GaAlB2P4 (Pm, No. 6), -2.4% biaxial strain in (100), no Poisson relaxation; LDA (remark: doubtful: the gap is so narrow that the bands may be crossed or inverted); calculated energy band gap: 0.08 eV
CaPdSb2O6 (R3, No. 146), lattice parameters set to CaPdBi2O6 values; HISS; calculated energy band gap: 2.59 eV
HfGe4SiN8 (R3m, No. 160); GW (G0W0 from r2SCAN); calculated energy band gap: 2.64 eV
Li7TaO6 (R3, No. 146), (0001) plane strained biaxially by -1.2%; HSE06+BSE; electron–hole binding energy of the lowest direct excitonic state: 1.913 eV; energy of the first bright exciton: 4.322 eV; n(589 nm) with excitonic effects: 2.000